Calculated properties

crystal & space group & case & method & remark & result \\
\hline
cadmium diarsenide (CdAs$_{2}$) & P4$_{1}$2$_{1}$2 & (001)-oriented surface, 5.1 Å film & TASK & - & electron affinity 2.8 eV \\
VMo2 & P21/m & (001) surface, 14.9 Å film & DFT (r2SCAN) & - & work function φ 4.1 eV \\
magnesium telluride (MgTe) & F-43m & Sn-on-Mg substitution, 1 in 27 & hybrid DFT (HSE06) & - & unit-cell parameter a 6.490 Å; average of the 4 shortest interatomic distances from the doping site 3.053 Å; atomic volume change ΔΩ/Ω$_{0}$ 1.244 % \\
Pd3Zn2Al2 & R-3m & (0001) surface, 6.8 Å film & optB86b-vdW & doubtful & work function φ 4.3 eV \\
Ta$_{3}$B$_{2}$As & P6$_{3}$/mmc & neutral As vacancy, 36-atom cell & DFT (r2SCAN) & - & D(E) averaged from about 0.4 eV below to about 0.4 eV above E$_{F}$ 0.265 states/eV per atom \\
Mg$_{2}$HgS$_{3}$(010) slab & Fdd2 & 6.1 Å film & SCAN+rVV10 & - & electron affinity 3.7 eV \\
ordered Sr$_{0.5}$Ca$_{0.5}$CuAs & P-3m1 & - & SevenNet-0 (machine-learned potential) & - & E$_{f}$ -0.8 eV/atom \\
La$_{5}$Pt$_{2}$Sn & Fmmm & neutral La vacancy (site 1 of 3), 32-atom cell & DFT (r2SCAN) & - & D(E) averaged from about 0.4 eV below to about 0.4 eV above E$_{F}$ 0.951 states/eV per atom \\